PBEsol+SOC run on AuSn (Pm-3m) finished: mean density of states in a window of roughly ±0.2 eV centred on E_F = 0.439 states/eV per atom, avg. Fermi velocity v_F = 12.13 10⁵ m/s
r²SCAN+D3(BJ)+SOC run on Y6Ru5Ag (Immm), (001) surface, 7.2 Å film finished: electron work function = 3.80 eV
r²SCAN run on Tl2WCl4Br2 (C2/m), (001) surface, 11.4 Å film finished: calculated energy gap = 0.00 eV
sX-LDA run on CdZn4Te5 (Cm), (010) surface, 8.7 Å film finished: electron affinity = 3.61 eV
GGA-PBEsol run on Co4Ir2VTa3 (Amm2) finished: calculated energy gap = 0.00 eV
HSE06 run on NiHf2Si2 (C2/m), neutral hafnium vacancy (8-fold site), 30-site supercell (remark: doubtful: the average over energy may be far from the value at the Fermi level itself, and can even change the other way) finished: mean density of states in a window of roughly ±0.4 eV centred on E_F = 0.340 states/eV per atom
PET-MAD-S 1.6 (machine-learned potential) run on BiNa2Rb (Fm-3m), (110) facet, t_film = 11.3 Å finished: surface energy per unit area = 0.28 J m⁻²
HSE06 run on Cu5Si (P-62m), neutral copper vacancy (next to 10 Cu and 2 Si), supercell of 36 atoms, under silicon-rich conditions (remark: doubtful: it includes the strain energy of another functional's geometry) finished: energy of formation = 0.68 eV
r²SCAN run on TiMoNi4Si9 (Cm) finished: mean density of states in a window of roughly ±0.4 eV centred on E_F = 0.366 states/eV per atom
r²SCAN+rVV10 run on RbKFe2Se4 (C2), P substituting for Se (5-fold site), 1 in 16 finished: ΔE_sub = 1.89 eV
HISS run on IrW (Cmmm) finished: mean density of states in a window of roughly ±0.4 eV centred on E_F = 0.535 states/eV per atom
rVV10 run on Mo2V2S5Te3 (Cm), Se substituting for Te (site 3 of 3), 1 in 6 finished: mean density of states in a window of roughly ±0.4 eV centred on E_F = 0.596 states/eV per atom
HISS run on SrCa4O5 (C2/m), (010) surface, 6.8 Å film finished: electron affinity = 1.01 eV
GFN1-xTB (tight binding) run on Ti2O3 (Immm), phosphorus substituting for oxygen (site 1 of 2), 1 in every 27 substituted finished: mean density of states in a window of roughly ±0.4 eV centred on E_F = 1.380 states/eV per atom
HSE06 run on Ni2Mn, thin film exposing the (001) face, ~11 Å slab cut parallel to {100} of the cubic parent structure, with Co occupying the outermost Mn sites finished: magnetic moment per atom = 1.44 Bohr magnetons per atom
LDA run on BiCu3Ba2O6 (P4/mmm), (101) facet, t_film = 11.0 Å finished: mean density of states in a window of roughly ±0.2 eV centred on E_F = 0.451 states/eV per atom